Simulation summary

[BEEF-vdW on rev-vdW-DF2 geometries] bare Ir(111), ordered monolayer of the phosphonic acid C7H9O3P (R-PO(OH)2 → RPO3H* + ½ H2, R = benzyl), 5.24 molecules per nm², 2 per cell (remark: this kind of calculation missed its lab check; such changes were mostly too negative): work function change upon coating = -2.14 eV
[r2SCAN+rVV10] adsorbed Au monomer on compressively strained Mo(110) (3%, biaxial) (remark: this method missed its lab check on metal adatoms): adsorption energy referenced to the isolated gas-phase atom (negative if bound) = -4.109 eV
[G0W0@ωB97X-D3(BJ)//ωB97X-D3(BJ)] gaseous GaCl(OH2), name: aquachlorogallium (remark: not checked against measurements): ionisation energy of occupied level 2, counted from the highest, degenerate levels grouped = 11.0 eV, ionisation energy of occupied level 3, counted from the highest, degenerate levels grouped = 12.9 eV, ionisation energy of occupied level 4, counted from the highest, degenerate levels grouped = 14.0 eV, ionisation energy of occupied level 5, counted from the highest, degenerate levels grouped = 15.8 eV, ionisation energy of occupied level 6, counted from the highest, degenerate levels grouped = 19.7 eV, ionisation energy of occupied level 7, counted from the highest, degenerate levels grouped = 23.8 eV
[r2SCAN+rVV10] amorphous In2O3, reaction In-O + HCl → In-Cl + H-O of one molecule with one In-O bond, at one 2.02 Å bond picked for a low product, with the attacked In bonded to 5 O, and the leaving O to 3 In at angles of 91° and 119° to the bond (remark: this method missed its lab check on reaction energies; a learned potential made the glass; other bonds change too; the search is unsure in glasses with a metal; the molecule falls apart with no barrier; the attacked bond doesn't fully break): Gibbs free energy of reaction at 25 °C with each gas at 1 bar = -0.04 eV, Gibbs free energy of reaction at 400 °C with each gas at 1 bar = 0.59 eV, Gibbs free energy of reaction at 900 °C with each gas at 1 bar = 1.40 eV
[HSE06 on r2SCAN+rVV10 geometries] (Ca, Hf) co-doped layered hexagonal AlN with 8.33% Ca and 8.33% Hf on the cation sites, layers held flat, epitaxially strained to the (0001) plane of the wurtzite phase at -3% biaxial strain, single Al40Ca4Hf4N48 SQS (remark: this method missed its lab check): calculated bandgap energy (counting any defect levels) = 3.6 eV
[r2SCAN+rVV10] amorphous Si2N2O surface bearing 1.7 NH2 groups, 3.4 OH groups and 3.4 NH groups per square nanometer, etch step (*N)(*O)2SiF + H2O(g) → (*O)2SiF(OH) + *NH (H2O breaking the Si-N back bond), initial d(Si–F) = 1.59 Å, d(Si–O) = 1.62 and 1.62 Å, d(Si–N) = 1.70 Å at the reacting Si, cleaved bond 1.70 Å, cell area 1.18 nm² (remark: one patch of a glass that a learned potential made; one site of one small amorphous model; the surface is metastable, as it has a lower form): barrier ZPE correction (referenced to the adsorbed initial state) = -0.11 eV, ΔZPE (separated reactants → TS) = 0.00 eV, vibrational zero-point correction to ΔE_ads of the unreacted molecule = 0.11 eV
[r²SCAN] In-Ga-Zn oxide (amorphous, 2:1:1 metal atomic ratio), O atom (bonded to 2 In, 1 Ga and 1 Zn; 2.86 Å from the defect) at interstitial H (charge -1; as H on metal; nearest metals In at 1.8 Å, In at 2.1 Å, In at 2.8 Å, Ga at 3.1 Å and In at 3.2 Å) (remark: not checked against measurements; a learned potential made the glass; usually not the lowest form at this charge; without the cell's charged background, about 0.2 eV higher per unit of positive charge; with the core hole its sign may differ): initial-state ΔBE(O 1s) vs. the O mean in the defect-free film = 0.29 eV, initial-state O 1s core-level binding energy shift relative to the same atom in the defect-free structure = -0.10 eV
[rev-vdW-DF2//r2SCAN+rVV10] MgCl2 (10-14), reaction Mg(CH3COO)* + Cl* + CH3COOH(g) → Mg(CH3COO)2* + HCl(g) at a top Mg atom (originally bonded to 5 Cl), cell area 1.56 nm² (remark: not checked against measurements): ligand-uptake reaction energy = -0.13 eV
[r2SCAN with semicore states] amorphous ternary oxide containing gallium and zinc in a mole ratio of 5 to 1, O atom (bonded to 3 Ga at 1.91 to 2.07 Å), melt-quench model no. 6, without defects (remark: such values missed their lab check; a learned potential made the glass): ¹⁷O quadrupole coupling constant (C_Q) = 4.72 MHz
[ωB97M-V//ωB97X-D3(BJ)] gaseous Zr(NMe2)3(SMe), name: tris(dimethylamido)(methanethiolato)zirconium: N 2p contribution to the hole orbital after ionisation without geometry relaxation = 49 %, S 3p contribution to the hole orbital after ionisation without geometry relaxation = 30 %, H 1s contribution to the hole orbital after ionisation without geometry relaxation = 13 %, Zr 4d contribution to the hole orbital after ionisation without geometry relaxation = 4 %, root-mean-square orbital radius r_rms of the electron removed by vertical ionization = 2.3 angstrom
[binary-encounter-Bethe (BEB) theory on G0W0 levels//ωB97X-D3(BJ)] gaseous ZrF(NH2), name: amidofluorozirconium (remark: not checked against measurements; a ground state's spin is unsure): total electron-impact ionization cross section at the peak = 9.81 Å², electron kinetic energy at the ionisation cross-section peak (E_peak) = 72 eV
[LC-ωPBE-D3(BJ)/SMD//B3LYP-D4 with no outer waters and a literature proton hydration energy] [Cu(C7H6N2)(H2O)5]²⁺(aq) + e⁻ ⇌ [Cu(C7H6N2)(H2O)2]⁺(aq) + 3 H2O, ligand, in any protonation state: benzimidazole (remark: the same calculation in ωB97M-V/SMD missed its lab check; the method's mean absolute error on like measurements is 0.44 V): standard-state reduction potential referenced to SHE = 0.95 V
[r2SCAN+rVV10//rev-vdW-DF2] reaction SiH2I2* → SiHI2* + H* on Si-terminated tetragonal MoSi2(112) precovered with 3.6 (Cp) per nm², A = 1.65 nm² (remark: not checked against measurements; the layer rearranges into a higher form than its reference, and a lower one may exist; the search may have missed a lower arrangement of the layer): ΔE_r (each adsorbed species calculated separately) = 0.11 eV
[r²SCAN] interstitial O near the interface of SiO2 on 4H-SiC(11-20), 3.5 Å into the amorphous SiO2 from interface 1, bonded to 1 O + 1 Si at charge +1, bonded to 2 Si at charge -2 (remark: one site in one model; a metastable level in HSE06; the defect moves or rebonds away from this site; not converged with the cell's size; the same calculation in HSE06 missed its lab check): (0/-1) charge transition level above the VBM of 4H-SiC = 1.05 eV
[PBEsol on rescaled r2SCAN geometries] Re in P63/mmc, free-standing 0.45 nm thick (0001) film, 2 atomic layers: N(E_F) = 1.15 states/(eV atom)
[LAK on r2SCAN geometries] amorphous ternary oxide containing gallium and zinc in a mole ratio of 1 to 1, O atom (bonded to 2 Ga and 1 Zn at 1.81 to 1.95 Å), melt-quench model no. 5, without defects (remark: such values missed their lab check; a learned potential made the glass): ¹⁷O quadrupole coupling constant (C_Q) = 4.54 MHz
[HSE06 on r2SCAN geometries] amorphous In-Ga-Zn oxide (In:Ga:Zn = 2:1:3), O atom (bonded to 1 Ga and 4 Zn; 2.67 Å from the defect) at interstitial H (charge -1; as H on metal; nearest metals Zn at 1.6 Å, Zn at 1.7 Å, Ga at 2.5 Å, Zn at 2.5 Å and Ga at 3.0 Å) (remark: such values missed their lab check; a learned potential made the glass; usually not the lowest form at this charge): ¹⁷O quadrupole coupling constant (C_Q) = -1.11 MHz
[binary-encounter-Bethe (BEB) theory on G0W0 levels//ωB97X-D3(BJ)] gaseous MoO2Cl2(OMe2), name: dichloro(dimethyl ether)dioxomolybdenum (remark: not checked against measurements): σ_ion (total, electron impact, 12 eV) = 0.134 Å², σ_ion (total, electron impact, 15 eV) = 2.05 Å², σ_ion (total, electron impact, 20 eV) = 6.74 Å², σ_ion (total, electron impact, 30 eV) = 13.6 Å², σ_ion (total, electron impact, 50 eV) = 19.7 Å², σ_ion (total, electron impact, 70 eV) = 21.4 Å²
[B3LYP-D4/C-PCM] intermediate in the aqueous cleavage of the Zr-O bond of ZrF3-OZr(OH)3 (a cluster model of ZrO2) by HF with H3O⁺, 3 further explicit waters, etchant at 1 mol/L, its parts already together, a path on which the metal first binds the new group; at this point: with the bond whole and a new group other than water on the metal: Zr–O_LG distance (LG: leaving group) = 2.187 angstrom
[HSE] a Si vacancy near the interface of SiO2 on Si(111), 1.5 Å into the Si from interface 2, at a site bonded to 4 Si (remark: one site in one model; one charge is only metastable; a nearby site is lower; a lower state of another sort isn't counted; includes a wider rearrangement of the stack; the carrier is trapped on other atoms nearby; this method missed its lab check; includes rebonding): vertical transition level relative to the Si valence band maximum, q = -2 → -1 = 0.97 eV, E_rel (q: -2 → -1, after the vertical transition) = 0.65 eV, ΔQ (-1/-2) = 24.0 amu^½ Å
[rev-vdW-DF2] lone Na ad-atom directly on GaN(10-10), with no layer in between (remark: the same calculation in r2SCAN+rVV10 missed its lab check on barriers): lowest hopping diffusion barrier = 0.114 eV, activation energy for adatom hopping in the second easiest direction = 0.829 eV
[a mean-field microkinetic model on RPBE//rev-vdW-DF2 (worse than guessing on published processes)] thermal ALD of CoSi on Co/Si-terminated CoSi(100) from Co(iPr-amd)2, then SiCl4, then H2, doses: 10 Pa for 2 s then 100 Pa for 10 s then 100 Pa for 10 s, with 5 s purges, iPr-amd: N,N'-diisopropylacetamidinate (remark: this model missed its lab check; growth from the precursor alone may be false; the precursor already loosens a ligand as it lands; the model has no sink for the precursor's carbon, so any that stays limits growth; the precursor may be bound too weakly, as this method favours another spin; no growth of CoSi; that may be false, as this functional puts deposition too far uphill): net growth per cycle (GPC) of Co at 100 °C = 0.00 atoms/nm², net growth per cycle (GPC) of Si at 100 °C = 0.00 atoms/nm², net growth per cycle (GPC) of Co at 200 °C = 0.00 atoms/nm², net growth per cycle (GPC) of Si at 200 °C = 0.00 atoms/nm², net growth per cycle (GPC) of Co at 300 °C = 0.00 atoms/nm², net growth per cycle (GPC) of Si at 300 °C = 0.00 atoms/nm²
[GGA-PBEsol] Ru in P63/mmc, solute Mn on the (0001) surface, unreconstructed, with the A step (close-packed, with a square microfacet), on the vicinal (01-19) surface with terraces 10.5 Å wide on average, between A and B steps in turn, one Mn per 8.1 Å of step, with Mn in place of a top-layer Ru atom at the step's foot (remark: converged only to about 0.04 eV): work function minus that of the bare surface = 0.00 eV
[r2SCAN+rVV10] HfF4(100), ligand transfer F* + AlCl(CH3)2 → CH3* + AlFCl(CH3), which hands CH3 to a top Hf atom (originally bonded to 6 F; already with 2 CH3 in place of as many F), 1.52 nm² cell: ZPE correction to E_a (from the adsorbed state) = 0.00 eV, ΔZPE of the transition state relative to the separated reactants = 0.06 eV, change in zero-point energy on adsorption, before reaction = 0.06 eV